Simulation summary

Within BLYP, Fe2PtCo [Pmmm] is found to have a density of states within about 0.2 eV of the Fermi energy of 1.013 states/eV per atom, a mean carrier speed at the Fermi energy of 3.059 10⁵ m/s, a spin polarization around the Fermi energy of -61.05 % and a maximum local spin moment of 2.673 μB. Within LDA, SnSi4C [P3m1] ((0001) in-plane biaxial strain of -1.6%) is found to have a density of states within about 0.2 eV of the Fermi energy of 0.241 states/eV per atom. Ni6As2P [P-6] was studied in PBE, where its density of states within about 0.2 eV of the Fermi energy equals 0.652 states/eV per atom. Within PBEsol+D3(BJ), AuCuSb [Pmm2] is found to have a density of states within about 0.2 eV of the Fermi energy of 0.361 states/eV per atom. Within PW91, Mn3Co3Ge2 [Amm2] is found to have a density of states within about 0.2 eV of the Fermi energy of 1.112 states/eV per atom, a spin polarization around the Fermi energy of -13.16 % and a maximum local spin moment of 1.910 μB. Within RPBE, ZrW2Mo [P2/m] is found to have a density of states within about 0.2 eV of the Fermi energy of 0.816 states/eV per atom, a mean carrier speed at the Fermi energy of 4.761 10⁵ m/s, a Voigt–Reuss–Hill shear modulus of 75.91 GPa, a polycrystalline Young's modulus (Hill) of 203.8 GPa, a ν (Hill average) of 0.342 and a polycrystalline longitudinal elastic wave velocity v_l of 4.900 km s⁻¹. Within r2SCAN+rVV10, 2H-tantalum(IV) selenide [P63/mmc] is found to have a density of states within about 0.2 eV of the Fermi energy of 0.764 states/eV per atom. Ag3P (silver(I) phosphide) [Pmm2] was studied in rSCAN, where its density of states within about 0.2 eV of the Fermi energy equals 0.268 states/eV per atom. WMoN2 [Imm2] ((001) in-plane biaxial strain of +3.6%) was studied in PBEsol, where its density of states within about 0.2 eV of the Fermi energy equals 0.591 states/eV per atom and its mean carrier speed at the Fermi energy equals 5.382 10⁵ m/s. Within LDA+U, MoOS [P4/nmm] is found to have a density of states within about 0.2 eV of the Fermi energy of 0.532 states/eV per atom. Within r2SCAN, Ga2NP [P-3m1] (in the unit cell of Al2NP) is found to have a density of states within about 0.2 eV of the Fermi energy of 0.278 states/eV per atom and a mean carrier speed at the Fermi energy of 10.66 10⁵ m/s. TaWMo [Fmm2] ((001) in-plane biaxial strain of +0.8%) was studied in PBEsol, where its density of states within about 0.2 eV of the Fermi energy equals 0.470 states/eV per atom and its mean carrier speed at the Fermi energy equals 7.772 10⁵ m/s.